Computed values

Within r2SCAN molecular dynamics, the recoil ejection of Hf from the surface of hydroxylated monoclinic HfO2(-111), with 2.3 terminal OH and 2.3 bridging OH per nm², then modified (OH replaced by F: 3.1 per nm²) (kick along the outward normal to the Hf atom, which has 6 Hf-O and 1 Hf-F bonds to the surface and lies 2.01 Å below the highest atom, 1.31 nm² cell at 0 K, one trajectory after a recoil of 24.01 eV, the departing fragment being the kicked atoms with any ligands that hung on them, less any that have broken away) is found to have a peak force opposing the fragment's departure of 8.37 eV/Å and an upward displacement of the departing fragment at the peak retarding force of 2.00 Å.
An Al atom (bonded to O and 2 C, and to N of the surface) of intact adsorbed AlMe2(OiPr) on (111) surface of TiN with a full NH overlayer where the next nitrogen layer would lie (adsorbate coverage of 1.08 per nm²) was studied in RPBE ΔSCF on r2SCAN+rVV10 geometries (remark: not checked against measurements; an idealized termination; the hole is probably overscreened in this small cell), where its core-level Al 2p3/2 binding-energy shift (relative to Al bonded to O and 2 C in gaseous AlMe2(OiPr), after adding the adsorbate-free surface's work function) equals -3.89 eV.
An O atom (bonded to 1 In, 2 Ga and 1 Zn; 3.27 Å from the defect) at an O vacancy holding one H (charge -1; as H on metal; the missing O was bonded to 1 In, 1 Ga and 2 Zn; nearest metals Zn at 1.3 Å, Ga at 1.9 Å, Zn at 1.9 Å, In at 2.6 Å and Ga at 3.2 Å) in InGaZnO4 quenched into the amorphous state at 3 K ps⁻¹ was studied in DFT (r2SCAN) (remark: not checked against measurements; a learned potential made the glass; it may ionize in a larger cell; metals trap two of the electrons, and in HSE06 such forms are almost never as stable as charge +1; without the cell's charged background, about 0.2 eV higher per unit of positive charge; with the core hole its sign may differ), where its initial-state contribution to the O 1s binding energy shift from the average over O atoms in the defect-free film equals 0.41 eV and its O 1s BE shift (initial state only, same atom, defective minus pristine) equals -0.06 eV.
Within r2SCAN+rVV10, one HF molecule on a pristine isolated InSe monolayer (at the transition state for permeation) (remark: bonds of the sheet break open; the molecule splits and forms again on the way) is found to have a calculated gap between the highest occupied and lowest unoccupied states at Γ for a sheet supercell of 64 atoms of 2.09 eV.